Formula & System & Method & Remark & Result \\
\hline
amorphous Ga-Zn-O with Ga:Zn = 5:1 & O atom (bonded to 3 Ga; 3.56 Å from the defect) at an O vacancy holding two H (charge +2; as one H on metal and a hydroxyl; the missing O was bonded to 3 Ga; nearest metals Ga at 1.8 Å, Ga at 1.8 Å, Ga at 2.5 Å, Ga at 3.3 Å and Ga at 3.4 Å) & HSE06 on r2SCAN geometries & such values missed their lab check; a learned potential made the glass & nuclear quadrupole coupling constant C_Q of ¹⁷O 4.53 MHz \\
amorphous Ga-Zn-O with Ga:Zn = 1:1 & O atom (bonded to 2 Ga and 1 Zn at 1.85 to 1.96 Å), quenched, defect-free, sample ID 8 & r2SCAN & such values missed their lab check; a learned potential made the glass & nuclear quadrupole coupling constant C_Q of ¹⁷O 5.12 MHz; EFG asymmetry parameter η 0.22 \\
amorphous In-Zn-O with In:Zn = 5:1 & O atom (bonded to 4 In; 3.04 Å from the defect) at an O vacancy holding two H (charge +2; as one H on metal and a hydroxyl; the missing O was bonded to 2 In and 1 Zn; nearest metals Zn at 1.8 Å, In at 2.2 Å, In at 2.5 Å, In at 3.4 Å and In at 3.4 Å) & r2SCAN & such values missed their lab check; a learned potential made the glass & nuclear quadrupole coupling constant C_Q of ¹⁷O 2.06 MHz; EFG asymmetry parameter η 0.75 \\
amorphous In-Zn-O with In:Zn = 2:1 & O atom (bonded to 2 In and 1 Zn; 3.30 Å from the defect) at interstitial H (charge +1; as a hydroxyl; nearest metals In at 2.7 Å, In at 2.8 Å, Zn at 2.8 Å, In at 2.9 Å and In at 3.1 Å) & LAK on r2SCAN geometries & such values missed their lab check; a learned potential made the glass & nuclear quadrupole coupling constant C_Q of ¹⁷O 4.16 MHz \\
amorphous mixed oxide of indium, gallium and zinc in the atomic proportions 2:3:1 & O atom (bonded to 1 In and 2 Ga; to 3 Ga without the defect; 2.46 Å from the defect) at interstitial H (charge -1; as a hydroxyl; nearest metals Ga at 2.4 Å, Ga at 2.5 Å, In at 2.6 Å, Ga at 2.7 Å and In at 2.9 Å) & HSE06 on r2SCAN geometries & such values missed their lab check; a learned potential made the glass; it may ionize in a larger cell; metals trap two of the electrons, and in HSE06 such forms are almost never as stable as charge +1 & nuclear quadrupole coupling constant C_Q of ¹⁷O 5.50 MHz \\
amorphous In-Zn oxide (In:Zn = 1:2) & O atom (bonded to 1 In and 3 Zn; 3.60 Å from the defect) at interstitial H (charge -1; as a hydroxyl; nearest metals Zn at 2.2 Å, Zn at 2.4 Å, Zn at 2.5 Å, In at 2.7 Å and In at 2.7 Å) & LAK on r2SCAN geometries & such values missed their lab check; a learned potential made the glass; metals trap two of the electrons, and in HSE06 such forms are almost never as stable as charge +1; includes a lasting rearrangement of the glass & nuclear quadrupole coupling constant C_Q of ¹⁷O -1.73 MHz \\
amorphous In-Ga-Zn oxide (In:Ga:Zn = 3:2:1) & O atom (bonded to 2 In and 2 Zn at 1.93 to 2.22 Å), defect-free, quenched sample 4 & r2SCAN & such values missed their lab check; a learned potential made the glass & nuclear quadrupole coupling constant C_Q of ¹⁷O 2.53 MHz; EFG asymmetry parameter η 0.45 \\
amorphous Ga-Zn-O with Ga:Zn = 2:1 & O atom (bonded to 2 Ga and 1 Zn; 2.78 Å from the defect) at an O vacancy holding one H (charge +1; as H on metal; the missing O was bonded to 2 Ga and 2 Zn; nearest metals Ga at 1.7 Å, Ga at 2.2 Å, Zn at 2.5 Å, Zn at 2.5 Å and Zn at 2.9 Å) & r2SCAN & such values missed their lab check; a learned potential made the glass & nuclear quadrupole coupling constant C_Q of ¹⁷O 6.41 MHz; EFG asymmetry parameter η 0.56 \\
amorphous In-Ga oxide (In:Ga = 2:1) & O atom (bonded to 4 In; 3.80 Å from the defect) at an O vacancy (charge 0; the missing O was bonded to 2 In and 1 Ga; nearest metals Ga at 1.6 Å, In at 1.9 Å, In at 2.6 Å, Ga at 3.1 Å and In at 3.6 Å) & r2SCAN & such values missed their lab check; a learned potential made the glass & nuclear quadrupole coupling constant C_Q of ¹⁷O 3.89 MHz; EFG asymmetry parameter η 0.33 \\
amorphous In-Ga-O with In:Ga = 1:5 & O atom (neighbours Ga at 1.78 Å (which has 5 O), Ga at 1.78 Å (4 O); 3.88 Å from the defect) at an O vacancy (charge 0; the missing O was bonded to 2 In and 2 Ga; nearest metals Ga at 1.0 Å, Ga at 2.2 Å, In at 2.2 Å, In at 2.8 Å and Ga at 3.2 Å) & r2SCAN & such values missed their lab check; a learned potential made the glass & nuclear quadrupole coupling constant C_Q of ¹⁷O -5.48 MHz; EFG asymmetry parameter η 0.74 \\
amorphous mixed oxide of indium, gallium and zinc in the atomic proportions 1:3:6 & O atom (bonded to 1 In and 2 Ga; 3.49 Å from the defect) at an O vacancy with one H 2.4 Å away (charge -1; as H on metal; the missing O was bonded to 2 In, 1 Ga and 1 Zn; the metals nearest to the vacant site are In at 1.7 Å, Ga at 1.9 Å, Zn at 2.3 Å, In at 2.6 Å and Zn at 3.4 Å) & LAK on r2SCAN geometries & such values missed their lab check; a learned potential made the glass; it may ionize in a larger cell; metals trap two of the electrons, and in HSE06 such forms are almost never as stable as charge +1 & nuclear quadrupole coupling constant C_Q of ¹⁷O 4.13 MHz \\
amorphous mixed oxide of indium, gallium and zinc in the atomic proportions 1:4:1 & O atom (bonded to 2 Ga and 1 Zn; 3.91 Å from the defect) at an O vacancy holding one H (charge +1; as H on metal; the missing O was bonded to 2 Ga and 1 Zn; nearest metals Ga at 1.9 Å, Ga at 1.9 Å, Zn at 2.3 Å, Zn at 3.6 Å and Zn at 3.7 Å) & HSE06 on r2SCAN geometries & such values missed their lab check; a learned potential made the glass & nuclear quadrupole coupling constant C_Q of ¹⁷O 5.99 MHz \\